Computed values

Q: What does DFT-r2SCAN give for RbZnPO4 (space group #4)?
A: The average partial charge on rubidium by Bader partitioning is 0.89 e, the average partial charge on zinc by Bader partitioning is 1.39 e, the average partial charge on phosphorus by Bader partitioning is 3.87 e and the average partial charge on oxygen by Bader partitioning is -1.54 e.

Q: What does r2SCAN+rVV10 give for C34H42Cl2N2 (space group #2)?
A: The average atomic basin volume of carbon from Bader analysis is 8.6 Å^3, the average atomic basin volume of hydrogen from Bader analysis is 6.6 Å^3, the average atomic basin volume of nitrogen from Bader analysis is 12.3 Å^3 and the average atomic basin volume of chlorine from Bader analysis is 32.1 Å^3.

Task: estimate the DFT-r2SCAN result for TmNi2P2 (space group I4/mmm).
Answer: E_form -1.09 eV/atom

Task: estimate the DFT-r2SCAN result for CaPd2Sn2 (space group C2/m).
Answer: magnitude of C_Q(Pd) 91.6 MHz, highest ν_NQR(Pd) 25.3 MHz, electric field gradient V_zz at Sn 14.9 ×10²¹ V/m² and quadrupole asymmetry parameter for tin 0.00